Calculated properties

| Crystal | Case | Theory | Remark | Result |
|---|---|---|---|---|
| amorphous indium gallium zinc oxide with an atomic ratio of In:Ga:Zn = 1:4:1 | Ga atom (bonded to 4 O; 3.29 Å from the defect) at an O vacancy (charge +2; the missing O was bonded to 3 Ga; nearest metals Ga at 2.4 Å, Ga at 2.7 Å, Ga at 2.9 Å, Ga at 3.3 Å and Ga at 3.5 Å) | DFT (r2SCAN) | such values missed their lab check; a learned potential made the glass | C_Q (e²qQ/h) of ⁷¹Ga 23.7 MHz; quadrupolar asymmetry 0.31 |
| amorphous In-Ga oxide (In:Ga = 1:2) | Ga atom (bonded to 4 O; 3.84 Å from the defect) at an O vacancy holding one H (charge -1; as H on metal; the missing O was bonded to 3 Ga; nearest metals Ga at 1.6 Å, In at 2.2 Å, Ga at 2.3 Å, Ga at 2.9 Å and Ga at 3.4 Å) | HSE06 on r²SCAN geometries | such values missed their lab check; a learned potential made the glass; metals trap two of the electrons, and in HSE06 such forms are almost never as stable as charge +1 | C_Q (e²qQ/h) of ⁷¹Ga 18.1 MHz |
| amorphous Ga-Zn oxide (Ga:Zn = 5:1) | Ga atom (with a share of the trapped electrons; neighbours O at 1.94, 1.96 and 1.98 Å; nearest metal Ga at 2.87 Å; 1.65 Å from the defect) at an O vacancy (charge 0; the missing O was bonded to 3 Ga; nearest metals Ga at 1.6 Å, Ga at 1.7 Å, Ga at 2.1 Å, Zn at 2.8 Å and Ga at 3.0 Å) | DFT (r2SCAN) | such values missed their lab check; a learned potential made the glass | C_Q (e²qQ/h) of ⁷¹Ga -29.6 MHz; quadrupolar asymmetry 0.26 |
| amorphous oxide of Ga and Zn in the atomic ratio 2:1 | Ga atom (bonded to 4 O; 3.54 Å from the defect) at an O vacancy (charge +2; the missing O was bonded to 3 Ga; nearest metals Ga at 2.5 Å, Ga at 3.3 Å, Zn at 3.3 Å, Zn at 3.4 Å and Ga at 3.5 Å) | DFT (r2SCAN) | such values missed their lab check; a learned potential made the glass; includes a lasting rearrangement of the glass | C_Q (e²qQ/h) of ⁷¹Ga -20.2 MHz; quadrupolar asymmetry 0.09 |
| non-crystalline Ga2O3 | Ga atom (bonded to 5 O; 3.78 Å from the defect) at an O vacancy (charge 0; the missing O was bonded to 3 Ga; nearest metals Ga at 1.5 Å, Ga at 1.6 Å, Ga at 2.1 Å, Ga at 3.2 Å and Ga at 3.4 Å) | DFT (r2SCAN) | such values missed their lab check; a learned potential made the glass; the sign means little, as η is near 1 | C_Q (e²qQ/h) of ⁷¹Ga -9.7 MHz; quadrupolar asymmetry 0.91 |
| amorphous In-Ga-Zn oxide (In:Ga:Zn = 2:3:1) | Ga atom (bonded to 4 O at 1.84 to 1.87 Å), defect-free, quenched sample 4 | HSE06 on r²SCAN geometries | such values missed their lab check; a learned potential made the glass | C_Q (e²qQ/h) of ⁷¹Ga 8.2 MHz |
| amorphous In-Ga-Zn oxide (In:Ga:Zn = 3:2:1) | Ga atom (bonded to 4 O; 3.32 Å from the defect) at an O vacancy holding one H (charge -1; as H on metal; the missing O was bonded to 2 In, 1 Ga and 1 Zn; nearest metals Zn at 1.8 Å, Ga at 2.0 Å, In at 2.2 Å, In at 2.6 Å and In at 3.3 Å) | DFT (r2SCAN) | such values missed their lab check; a learned potential made the glass; it may ionize in a larger cell; metals trap two of the electrons, and in HSE06 such forms are almost never as stable as charge +1; includes a lasting rearrangement of the glass; the sign means little, as η is near 1 | C_Q (e²qQ/h) of ⁷¹Ga -15.6 MHz; quadrupolar asymmetry 0.98 |
| amorphous oxide of Ga and Zn in the atomic ratio 1:1 | Ga atom (bonded to 4 O; 3.68 Å from the defect) at interstitial H (charge -1; as a hydroxyl; nearest metals Ga at 2.5 Å, Zn at 2.6 Å, Zn at 2.7 Å, Ga at 2.7 Å and Ga at 3.6 Å) | DFT (r2SCAN) | such values missed their lab check; a learned potential made the glass; metals trap two of the electrons; includes a lasting rearrangement of the glass; the sign means little, as η is near 1 | C_Q (e²qQ/h) of ⁷¹Ga 9.9 MHz; quadrupolar asymmetry 0.91 |
| amorphous In-Ga oxide (In:Ga = 1:5) | Ga atom (bonded to 4 O; 3.44 Å from the defect) at an O vacancy holding one H (charge +1; as H on metal; the missing O was bonded to 3 Ga; nearest metals Ga at 1.7 Å, Ga at 2.1 Å, Ga at 2.2 Å, Ga at 3.4 Å and Ga at 3.6 Å) | DFT (r2SCAN) | such values missed their lab check; a learned potential made the glass; the structure isn't a minimum in HSE06 | C_Q (e²qQ/h) of ⁷¹Ga 18.7 MHz; quadrupolar asymmetry 0.51 |